YAgMgTe$_3$ in P2$_1$/m, #11 by r2SCAN+rVV10 -> rate of change of the band gap with pressure -46.0 meV/GPa, calculated V(dE_g/dV) 2.14 eV, calculated change in the smallest direct energy gap per unit volumetric strain 2.35 eV, bulk modulus B 46.6 GPa
C$_8$H$_{11}$NO$_7$ in P-1, #2 by r2SCAN+rVV10 -> rate of change of the band gap with pressure -52.2 meV/GPa, calculated V(dE_g/dV) 1.02 eV, calculated change in the smallest direct energy gap per unit volumetric strain 1.02 eV, bulk modulus B 19.6 GPa
BaTiP$_2$S$_8$ in P-3, #147 by DFT (r2SCAN) -> rate of change of the band gap with pressure -11.1 meV/GPa, calculated V(dE_g/dV) 0.40 eV, calculated change in the smallest direct energy gap per unit volumetric strain 0.39 eV, bulk modulus B 35.6 GPa
KAu(IO3)4 in C2 by DFT (r2SCAN) -> rate of change of the band gap with pressure 10.3 meV/GPa, calculated V(dE_g/dV) -0.22 eV, calculated change in the smallest direct energy gap per unit volumetric strain -0.44 eV, bulk modulus B 20.9 GPa
C$_9$H$_{11}$NOS in P-1, #2 by r2SCAN+rVV10 -> rate of change of the band gap with pressure -134 meV/GPa, calculated V(dE_g/dV) 1.43 eV, calculated change in the smallest direct energy gap per unit volumetric strain 1.12 eV, bulk modulus B 10.7 GPa
C$_9$H$_7$BrN$_2$O$_4$ in P2$_1$, #4 by r2SCAN+rVV10 -> rate of change of the band gap with pressure -157 meV/GPa, calculated V(dE_g/dV) 1.92 eV, calculated change in the smallest direct energy gap per unit volumetric strain 1.88 eV, bulk modulus B 12.2 GPa
NaMg$_2$IO$_6$ in Pnnm, #58 by DFT (r2SCAN) -> rate of change of the band gap with pressure 53.9 meV/GPa, calculated V(dE_g/dV) -6.29 eV, calculated change in the smallest direct energy gap per unit volumetric strain -6.29 eV, bulk modulus B 117 GPa
Rb$_2$Li$_2$ThTe$_4$ in C2/m, #12 by r2SCAN+rVV10 -> rate of change of the band gap with pressure -61.8 meV/GPa, calculated V(dE_g/dV) 1.54 eV, calculated change in the smallest direct energy gap per unit volumetric strain 1.60 eV, bulk modulus B 24.9 GPa
Cs$_3$VBr$_6$ in R-3c, #167 by r2SCAN+U+rVV10 -> rate of change of the band gap with pressure -45.4 meV/GPa, calculated V(dE_g/dV) 0.42 eV, calculated change in the smallest direct energy gap per unit volumetric strain 0.34 eV, slope of ln(magnetic moment) vs. ln(volume) 0.03, bulk modulus B 9.3 GPa
Bi3Mn4O12(NO3) in P312 by r2SCAN+U+rVV10 -> rate of change of the band gap with pressure -9.7 meV/GPa, calculated V(dE_g/dV) 0.91 eV, calculated change in the smallest direct energy gap per unit volumetric strain 0.91 eV, slope of ln(magnetic moment) vs. ln(volume) 0.24, bulk modulus B 93.5 GPa
(H$_6$IO$_6$)(HSO$_4$) in P-1, #2 by r2SCAN+rVV10 -> rate of change of the band gap with pressure -25.6 meV/GPa, calculated V(dE_g/dV) 0.38 eV, calculated change in the smallest direct energy gap per unit volumetric strain 0.38 eV, bulk modulus B 14.7 GPa
bismuth niobate (BiNbO$_4$) in Pnna, #52 by DFT (r2SCAN) -> rate of change of the band gap with pressure -2.8 meV/GPa, calculated V(dE_g/dV) 0.25 eV, calculated change in the smallest direct energy gap per unit volumetric strain -0.06 eV, bulk modulus B 88.6 GPa
BiSnF$_5$ in Cm, #8 by DFT (r2SCAN) -> rate of change of the band gap with pressure -52.6 meV/GPa, calculated V(dE_g/dV) 1.23 eV, calculated change in the smallest direct energy gap per unit volumetric strain 1.59 eV, bulk modulus B 23.3 GPa
Sr$_2$Ca$_2$Bi$_2$S in I4/mmm, #139 by r2SCAN+rVV10 -> rate of change of the band gap with pressure -32.7 meV/GPa, calculated V(dE_g/dV) 1.28 eV, calculated change in the smallest direct energy gap per unit volumetric strain -3.64 eV, bulk modulus B 39.2 GPa
Rb2NaMn3F12 in P-1 by r2SCAN+U -> rate of change of the band gap with pressure -50.2 meV/GPa, calculated V(dE_g/dV) 1.69 eV, calculated change in the smallest direct energy gap per unit volumetric strain 1.89 eV, slope of ln(magnetic moment) vs. ln(volume) 0.03, bulk modulus B 33.7 GPa
beryllium sulphide (BeS) in P4$_2$/mnm, #136 by DFT (r2SCAN) -> rate of change of the band gap with pressure -39.1 meV/GPa, calculated V(dE_g/dV) 3.50 eV, calculated change in the smallest direct energy gap per unit volumetric strain 2.89 eV, bulk modulus B 89.4 GPa [lab value: BeS (F-43m): bulk modulus = 105 GPa]